At the r2SCAN level, O at the Rh/β-Si3N4 coincidence phase boundary, (111) plane of Rh against (0001) plane of β-Si3N4 (substituting for Rh on the interface plane, one solute atom per 1.56 nm², matched at 25:3 surface cells, rotated by 30°, Si3N4 strained by 2% and 2%) (remark: not checked against measurements; an idealized interface, with no sites tried inside the Si3N4; the solute relaxes over 1 Å off that site) shows an energy change on moving the solute from an interstitial site in bulk Rh to the segregation site of -2.29 eV. According to r2SCAN+rVV10, a free-standing HfO2 slab (parent phase: polar orthorhombic Pca21, orientation: (001), cation layers: 6) (titanium substituted for hafnium in the surface cation layer on the negative polar side, 1 per 52 Å² (1×2) cell, each cell with 2 OH⁻ added on the positive side and 2 H⁺ on the negative, polar axis along c) (remark: not checked against measurements) has an average effective coordination number (ECN) of titanium atoms of 4.5, an average bond length around titanium of 1.894 angstrom, a ⟨q_Bader⟩ of Ti of 2.27 e and a mean per-bond change in bond vector at large distances from the dopants of 0.00 angstrom. According to r2SCAN on r2SCAN+rVV10 geometries, a C atom (bonded to O and W, and to Ir of the surface; one of 2 alike) of intact adsorbed W(CO)6 on clean (111) surface of iridium (surface coverage 0.98 nm⁻²) (remark: at best metastable, as a reacted form is lower) has an initial-state Bader charge of C (no core hole) of 0.57 e, a QTAIM charge of C in the presence of the core hole, including the hole's charge of -0.12 e and an adsorbate Bader electron gain in the core-hole state (overstates charge transfer) of 1.08. According to scalar-relativistic LDA, an isolated pair of neutral He and Se atoms (lowest electronic state found, spin-unrestricted) (remark: unlike r2SCAN's) has a net number of unpaired electrons at 1.8 Å of 0.00. At the optB88-vdW//r2SCAN+rVV10 level, the reaction [C5H9O2]* + MoO2Cl2 → Cl* + [C5H9O2]MoO2Cl* at a full inhibitor layer of pivalic acid (bound by tBuCOOH + OH* → C5H9O2* + H2O; 3.6 per nm²) on amorphous Al2O3 with 7.2 OH/nm² (surface cell area 1.11 nm²) (remark: not checked against measurements; one patch of a glass that a learned potential made; the slab has a lower form) shows a reaction energy to the adsorbed products, relative to the separated reactants of 0.70 eV. At the harmonic transition-state theory on rev-vdW-DF2 level, cleavage of adsorbed cyclo[CH(SiCl2)CHCHCHCH] into adsorbed cyclopentadienyl and adsorbed SiCl2 on the Si-terminated CoSi2(111) surface (remark: this method missed its lab check on barriers) shows a log10 of the forward rate coefficient in s⁻¹ at 200 °C of 9.4, a log10 of the forward rate coefficient in s⁻¹ at 300 °C of 10.2, a log10 of the forward rate coefficient in s⁻¹ at 400 °C of 10.8 and a log10 of the reverse rate constant in s⁻¹ at 300 °C, per site at unit coverages of 9.0. At the r2SCAN+rVV10 level, polar orthorhombic (Pca21) ZrO2 with Ti on 6.25% of the cation sites ((111) film at -1% biaxial strain, one quasi-random Zr30Ti2O64 cell) shows a ρ of 6.031 g cm⁻³ and an effective infrared-active mode frequency of 306 cm-1. According to binary-encounter-Bethe (BEB) theory on Hartree-Fock orbitals with an ωB97M-V threshold, gaseous Al(vinyl)2 (name: divinylaluminium) (remark: not checked against measurements) has a Maxwellian EII rate coefficient at kT_e = 2 eV of 1e-15 m³/s, a Maxwellian EII rate coefficient at kT_e = 3 eV of 5.5e-15 m³/s, a Maxwellian EII rate coefficient at kT_e = 5 eV of 2.6e-14 m³/s and a Maxwellian EII rate coefficient at kT_e = 10 eV of 1.1e-13 m³/s. According to HSE06 on r2SCAN+rVV10 geometries, a stack of α-In2Se3-type Ga2Se3 (fourfold side down), α-In2Se3-type Ga2Se3 (fourfold side up) and α-In2Se3-type Ga2Se3 (fourfold side down) (bottom to top) in AbBcA BaCcB CaAbC stacking (stacking written from the bottom layer up, anion sites capitalized) (remark: not checked against measurements) has a mean on-site electrostatic potential of layer 2 with respect to that of layer 1 (layers labeled from the bottom) of 35.1 mV and a mean on-site electrostatic potential of layer 3 with respect to that of layer 2 (layers labeled from the bottom) of -19.8 mV. According to r2SCAN-D4/SMD//B3LYP-D4, the aqueous cleavage of the Si-O bond of SiF3-OSi(OSiH3)3 (a cluster model of SiO2) by H3PO4 (3 further explicit waters, etchant at 1 mol/L, associative path) (remark: this method missed its lab check) has a Δ‡G at 25 °C (greatest increase from the reactants or any preceding local minimum) of 43.0 kJ/mol and a log10 of the reaction rate per bond in 1/s from the Eyring equation at 25 °C with 1 M etchant of 5.3. According to a collision-limit estimate on PBE0-D3(BJ) with Lindemann falloff, the gas-phase reaction CH2CCO → CH2C + CO (remark: not checked against measurements) has a lg(k_upper / s⁻¹) at 300 °C, 100 Pa of N2 of -6.6. According to B2GP-PLYP-D3(BJ)//ωB97X-D3(BJ), the gas-phase dissociative ionization e⁻ + SbO(OH)2 → Sb(OH)2⁺ + O + 2 e⁻ (remark: not checked against measurements) has a 0 K thermochemical threshold energy of 10.50 eV. At the ωB97M-V//ωB97X-D3(BJ) level, the gas-phase dissociation SiMe(OEt)2⁺ → SiMe(OEt)⁺ + OEt (remark: not checked against measurements; a structure keeps a stray imaginary mode) shows a D(0 K) of 5.33 eV. At the r2SCAN with semicore states level, an In atom (bonded to 5 O at 2.07 to 2.20 Å) in amorphous In-Ga-Zn oxide (In:Ga:Zn = 2:1:1) (defect-free, quenched sample 5) (remark: such values missed their lab check, which had only other elements; a learned potential made the glass) shows a quadrupole coupling constant C_Q of ¹¹⁵In of 188 MHz. At the HSE06 level, a vacancy on the silicon sublattice in sinoite (disilicon dinitride oxide) (charge -1, spin 1/2, about C1 symmetry, nucleus: Si with 1 O at 1.63 Å and 3 N at 1.72 to 1.73 Å, 3.7 Å from the atom with the most spin) (remark: this charge is never the stable one) shows a net spin within the atom's Voronoi cell of 0.001 electrons and a d-projected spin magnetization within the atom's PAW sphere of 0.001 electrons. At the transition-state theory on r2SCAN+rVV10 level, bis(ethylcyclopentadienyl)ruthenium adsorbed on a full inhibitor layer of acetylacetone (enol) (bound by Hacac + OH* → C5H7O2* + H2O; 2.0 per nm²) on amorphous TiO2 with 4.1 OH per nm² (1.46 nm² cell) (remark: not checked against measurements; one patch of a glass that a learned potential made; with estimated vibrations) shows an Arrhenius activation energy of molecular desorption at 250 °C of 1.01 eV, a log10 of the prefactor of molecular desorption in s⁻¹ at 250 °C of 18.2, a log10 k_des (k_des in s⁻¹) for desorption of the intact molecule at 150 °C of 6.2, a log10 k_des (k_des in s⁻¹) for desorption of the intact molecule at 250 °C of 8.5 and a log10 k_des (k_des in s⁻¹) for desorption of the intact molecule at 350 °C of 10.1. According to r2SCAN-D4//ωB97X-D3(BJ), gaseous MgMe (name: methylmagnesium) (remark: not checked against measurements) has a vertical IE of 6.74 eV, an AIE of 6.73 eV, an electron affinity (vertical) of 0.68 eV, an EA_adiab of 0.74 eV and a VDE of the anion of 0.72 eV. At the RPBE//r2SCAN+rVV10 level, the reaction Hf(NMe2)* + F* + Ga(NMe2)3(g) → Hf(NMe2)2* + GaF(NMe2)2(g) at a top Hf atom (originally bonded to 6 F) on amorphous HfF4 (1.39 nm² cell) (remark: not checked against measurements; one site of one small amorphous model) shows a ligand uptake energy (negative = exothermic) of 0.83 eV. At the B3LYP-D4/C-PCM with no outer waters level, aqueous [Ni(C2H8N2)2(H2O)2]²⁺ (octahedral, triplet, ligand bound by 4 amine N; ligand, in any protonation state: ethylenediamine) shows a harmonic wavenumber of the highest-frequency mode of 3831 cm-1. According to r2SCAN ΔSCF on r2SCAN+rVV10 geometries, a Cl atom (in Cl4Mo; bonded to Mo; one of 2 alike) of the adsorbed product of the step MoCl5 → MoCl4* + Cl* on clean (111) surface of aluminum (surface coverage 0.91 nm⁻²) (remark: not checked against measurements; the product may have lower forms) has a Cl 2p3/2 binding energy shift relative to Cl bonded to H in gas-phase HCl (work function of the adsorbate-free surface added) of -5.28 eV, a Cl 2p3/2 initial-state shift vs. H-bound Cl in HCl(g), adsorbate-free surface work function added of -1.11 eV and a final-state term of ΔBE(Cl 2p3/2) vs. Cl bonded to H in gas-phase HCl, after adding the work function Φ of the adsorbate-free surface of -4.17 eV. At the RPBE on r2SCAN+rVV10 geometries level, one K atom on free-standing monolayer 1T-HfSe2 with two Se vacancies, one in each face and as close as they can be (remark: the same calculation in r2SCAN+rVV10 missed its lab check; the empty opening is metastable) shows a binding energy at the global-minimum site with respect to the free atom, positive if bound of 1.94 eV, an energy at the top of the pass-through barrier, relative to the atom far from the sheet of 0.43 eV, an energy at the most stable site relative to an adatom on the pristine sheet of 0.24 eV and a saddle-point energy for permeation through the sheet, relative to an adatom on the pristine sheet of 2.62 eV. At the PBEsol on r2SCAN+rVV10 geometries level, perovskite SrHfO3 with 1 Al for Hf and 1 F for O in 8 formula units (lowest arrangement found, stress-free, space group P1, pseudocubic axes a ≤ b ≤ c) (remark: not checked against measurements) shows a site-averaged aa component of the Al Born effective charge tensor of 3.67 e, an average Born effective charge of Al along the b axis of 3.69 e, an average c-axis Born charge of aluminum of 3.19 e, a site-averaged aa component of the O Born effective charge tensor of -2.68 e, an average Born effective charge of O along the b axis of -2.68 e and an average c-axis Born charge of oxygen of -2.60 e. At the rev-vdW-DF2//PBE0-D3(BJ) level, the gas-phase reaction Al(N(CH3)2)2Cl → AlH(N(CH3)2)Cl + CH3NCH2 (remark: the same calculation in ωB97M-V missed its lab check on main-group barriers) shows a ΔH‡_298 (single step) of 154.2 kJ/mol. At the r2SCAN+rVV10 level, a C atom (bonded to H, 2 C and Ru; one of 5 alike) of intact adsorbed (2,4-dimethylpentadienyl)(ethylcyclopentadienyl)ruthenium on dried amorphous SiO2, with strained, exposed Si and 1.4 free OH per nm² (coverage 0.69 per nm²) (remark: one small patch, and a learned potential made the glass; the surface is metastable, as it has a lower form) shows a C–H bond length of 1.08 angstrom, a smallest bonded C–C distance of 1.42 angstrom, a longest C–C bond of 1.44 angstrom, a C–Ru bond length of 2.19 angstrom and a vertical distance above the highest heavy atom of the adsorbate-free surface of 3.8 angstrom. According to r2SCAN, an O atom (bonded to 4 In; 3.32 Å from the defect) at an O vacancy (charge 0; the missing O was bonded to 4 In; nearest metals In at 2.0 Å, In at 2.1 Å, In at 2.3 Å, In at 2.4 Å and In at 3.5 Å) in amorphous In-Zn oxide (In:Zn = 5:1) (remark: such values missed their lab check; a learned potential made the glass; it may ionize in a larger cell) has an electric quadrupole coupling constant C_Q of the O-17 nucleus of 2.92 MHz and a quadrupolar asymmetry parameter ηQ of 0.35. At the r2SCAN level, a rhodium-on-zirconium substitution in monoclinic zirconium(IV) oxide [P21/c] (total magnetization (μB): 2 for q = +1, 1 for q = 0) (remark: this method missed its lab check) shows a (1+/0) thermodynamic transition level above the valence band edge of 0.63 eV and a (1+/0) thermodynamic transition level below the conduction band edge of 3.52 eV. At the PBE0-D3(BJ)/SMD//B3LYP-D4 level, the aqueous cleavage of the Si-O bond of Si(CH3)2(CH2OC(O)(C(CH3)(=CH2)))-OCH3 by OH⁻ (3 further explicit waters, etchant at 1 mol/L, associative path) (remark: this method missed its lab check; the change with temperature is unreliable) shows a log10 of the reaction rate per bond in 1/s from the Eyring equation at 80 °C with 1 M etchant of 2.2. At the r2SCAN+rVV10 level, a single Cu adatom on Ru(0001), with a quarter layer of O in hcp hollows (2×2) (unreacted with the surface) (remark: this method missed its lab check; the slab's magnetism may be an artefact) shows an energy required to remove the adatom from the surface to vacuum as a free atom of 3.16 eV. According to ωB97M-V/SMD//B3LYP-D4, the third transition state in the aqueous cleavage of the Ge-H bond of Ge(OH)3-H by F⁻ (3 further explicit waters, etchant at 1 mol/L, associative path; at this point: 2 H transfers) has a partial charge on the central Ge from IAO population analysis of 1.82 e and an IAO charge on the leaving H of -0.48 e. At the PBE0-D3(BJ)//ωB97X-D3(BJ) level, the gas-phase ion-pair formation e⁻ + MoO(acac)2 → MoO(acac)⁺ + acac⁻ + e⁻ (acac: acetylacetonato) (remark: not checked against measurements) shows a 0 K thermochemical threshold energy of 7.91 eV. According to HSE06-D3(BJ)//r2SCAN+rVV10, the reaction [C5H7O2]* + Mo(CO)6 → [C5H7O2]Mo(CO)5* + CO at a full inhibitor layer of acetylacetone (enol) (bound by Hacac + NH2* → C5H7O2* + NH3; 3.4 per nm²), less one molecule per cell, on amorphous Si3N4, surface groups: 4.3 NH2/nm² + 4.3 NH/nm² (surface cell area 1.16 nm²) (remark: not checked against measurements; its edge-sharing tetrahedra may be unusually reactive; one patch of a glass that a learned potential made; the slab has a lower form) has a reaction energy to the adsorbed products, relative to the separated reactants of -0.01 eV and an energy of the separated products relative to the separated reactants of 0.16 eV. At the ωB97M-V/SMD//B3LYP-D4 with 12 explicit outer waters level, [Zn(OH)2(H2O)3](aq) (five-coordinate TBP, S = 0) shows an average combined charge of the outer solvating waters in the intrinsic atomic orbital scheme of -0.14 e.